clean Al(111), reaction HfCl4 → HfCl3* + Cl* (dissociative adsorption), 1.10 nm² cell
functional: r²SCAN+rVV10
TS bond length of the Hf–Cl bond that is cleaved: 3.76 Å
lower bound on the imaginary vibrational wavenumber of the transition state: 15 cm-1

clean Cu(111), reaction HfCl4 → HfCl3* + Cl*, 0.88 nm² cell
functional: r²SCAN+rVV10
d_TS(Hf–Cl) of the bond cleaved in the reaction: 2.95 Å
lower bound on the magnitude of the imaginary vibrational frequency at the transition state: 50 cm-1
ZPE correction to the transition-state energy, relative to the separated reactants: -0.01 eV

clean a-Al2O3 surface, reaction HfCl4 → HfCl3* + Cl*, 1.11 nm² cell
functional: r²SCAN+rVV10
remark: one patch of a glass that a learned potential made
d_TS(Hf–Cl) of the bond cleaved in the reaction: 2.44 Å
lower bound on the magnitude of the imaginary vibrational frequency at the transition state: 52 cm-1
ZPE correction to the transition-state energy, relative to the separated reactants: 0.03 eV

β-Si3N4(0001) without adsorbates, reaction HfCl3* → HfCl2* + Cl* (further dissociation; following HfCl4 → HfCl3* + Cl*; the grafted Hf is bonded to three N of the surface), 1.50 nm² cell
functional: r²SCAN+rVV10
TS bond length of the Hf–Cl bond that is cleaved: 3.54 Å
lower bound on the imaginary vibrational wavenumber of the transition state: 58 cm-1

bare Rh(111), reaction HfCl4 → HfCl3* + Cl*, 0.99 nm² cell
functional: r²SCAN+rVV10
remark: r2SCAN+rVV10's magnetism here may be an artefact
d_TS(Hf–Cl) of the bond cleaved in the reaction: 3.17 Å
lower bound on the magnitude of the imaginary vibrational frequency at the transition state: 92 cm-1
ZPE correction to the transition-state energy, relative to the separated reactants: 0.00 eV